According to r²SCAN+rVV10, MgBe3Te4 in P-4m2 has a crystal density of 4.69 g/cm^3, an E_hull (compound itself excluded from the hull) of 39 meV/atom and an E_coh of 3.50 eV atom⁻¹.

According to r2SCAN meta-GGA, Sc6Hf2WC8 in Cm has a crystal density of 6.67 g/cm^3, an E_hull (compound itself excluded from the hull) of 46 meV/atom, an E_coh of 6.91 eV atom⁻¹ and a D(E_F) of 0.15 per eV per atom.

According to r²SCAN+rVV10, Li3CuCd6 in P2_1/m has a crystal density of 7.07 g/cm^3, an E_hull (compound itself excluded from the hull) of 40 meV/atom, an E_coh of 1.84 eV atom⁻¹ and a D(E_F) of 0.29 per eV per atom.

At the r²SCAN+rVV10 level, Pt3CuAg5 in Imm2 shows a crystal density of 13.99 g/cm^3, an E_coh of 4.26 eV atom⁻¹ and a D(E_F) of 0.294 per eV per atom.

At the r²SCAN+U level, Ra2TaMoO6 in Fm-3m shows a crystal density of 9.50 g/cm^3 and an E_hull (compound itself excluded from the hull) of -76 meV/atom.

According to r2SCAN meta-GGA, TaNb in Cmmm has a crystal density of 12.29 g/cm^3, an E_hull (compound itself excluded from the hull) of 31 meV/atom, an E_coh of 7.17 eV atom⁻¹ and a D(E_F) of 0.87 per eV per atom.

At the r2SCAN meta-GGA level, Zr2Ti2WC5 in C2/m shows a crystal density of 7.69 g/cm^3, an E_hull (compound itself excluded from the hull) of 92 meV/atom, an E_coh of 7.43 eV atom⁻¹ and a D(E_F) of 0.29 per eV per atom.

At the DFT-LDA level, Y5Si4 in Pnma shows a crystal density of 4.68 g/cm^3, an E_hull (compound itself excluded from the hull) of 20 meV/atom and a D(E_F) of 1.03 per eV per atom. As measured, Y5Si4 (phase not stated) has a density of 4.51 g/cm³ (X-ray).

At the r2SCAN meta-GGA level, CsSc2Te2 in I4/mmm shows a crystal density of 4.56 g/cm^3, an E_hull (compound itself excluded from the hull) of 86 meV/atom, an E_coh of 3.78 eV atom⁻¹ and a D(E_F) of 0.41 per eV per atom.

At the r²SCAN+rVV10 level, Y2CICl in P321 shows a crystal density of 4.70 g/cm^3, an E_hull (compound itself excluded from the hull) of 25 meV/atom and an E_coh of 5.35 eV atom⁻¹.

According to DFT (PBEsol), ScNbN2 in R-3m has a crystal density of 6.46 g/cm^3 and a D(E_F) of 0.36 per eV per atom.

At the r2SCAN meta-GGA level, Y6Pd16In7 in Fm-3m shows a crystal density of 9.02 g/cm^3, an E_hull (compound itself excluded from the hull) of 40 meV/atom, an E_coh of 4.49 eV atom⁻¹ and a D(E_F) of 0.50 per eV per atom.

At the r2SCAN meta-GGA level, Lu16Zr15HO52(BO3) in Pm shows a crystal density of 6.17 g/cm^3 and an E_coh of 7.21 eV atom⁻¹.

At the r²SCAN+rVV10 level, Mg7Hg7ZnMoSe8S8 in Pm shows a crystal density of 5.39 g/cm^3, an E_hull (compound itself excluded from the hull) of 195 meV/atom, an E_coh of 3.02 eV atom⁻¹ and a D(E_F) of 0.05 per eV per atom.

According to r2SCAN meta-GGA, LiYGaPN4 in I-4 has a crystal density of 4.81 g/cm^3, an E_hull (compound itself excluded from the hull) of 38 meV/atom and an E_coh of 4.97 eV atom⁻¹.

According to r2SCAN meta-GGA, Rh5AgSn2 in Pbam has a crystal density of 11.48 g/cm^3, an E_hull (compound itself excluded from the hull) of 106 meV/atom, an E_coh of 4.75 eV atom⁻¹ and a D(E_F) of 0.72 per eV per atom.

According to r2SCAN meta-GGA, BaMgIr in P4/nmm has a crystal density of 7.73 g/cm^3, an E_hull (compound itself excluded from the hull) of 59 meV/atom, an E_coh of 3.88 eV atom⁻¹ and a D(E_F) of 0.53 per eV per atom.

At the r²SCAN+rVV10 level, Ba2AgBr3 in P2_1/m shows a crystal density of 5.05 g/cm^3, an E_hull (compound itself excluded from the hull) of 136 meV/atom and an E_coh of 3.86 eV atom⁻¹.

At the r²SCAN+rVV10 level, EuHgSn2P2 in P-3m1 shows a crystal density of 7.06 g/cm^3, an E_coh of 3.36 eV atom⁻¹ and a D(E_F) of 0.27 per eV per atom.

According to r2SCAN meta-GGA, Tl4In2Cr3HfTi2Se16 in P-1 has a crystal density of 5.93 g/cm^3, an E_hull (compound itself excluded from the hull) of 49 meV/atom, an E_coh of 3.73 eV atom⁻¹ and a D(E_F) of 0.30 per eV per atom.

According to r²SCAN+rVV10, hexagonal ZnSe has a crystal density of 5.32 g/cm^3, an E_hull (compound itself excluded from the hull) of -490 meV/atom and an E_coh of 3.00 eV atom⁻¹. Experimentally, it has a density of 5.266 g/cm³ (wurtzite). Experimentally, ZnSe (F-43m) has a cohesive energy of 2.58 eV per atom (heats of formation).

At the r²SCAN+rVV10 level, KNdTe2 in R-3m shows a crystal density of 4.93 g/cm^3.

At the r²SCAN+rVV10 level, ordered MgHf0.5Ti0.5N2 in C2 shows a crystal density of 6.54 g/cm^3, an E_hull (compound itself excluded from the hull) of 25 meV/atom and an E_coh of 5.96 eV atom⁻¹.

At the r²SCAN+D4 level, Ga4Sb3S4 in C2 (non-spin-polarized) shows a crystal density of 4.29 g/cm^3.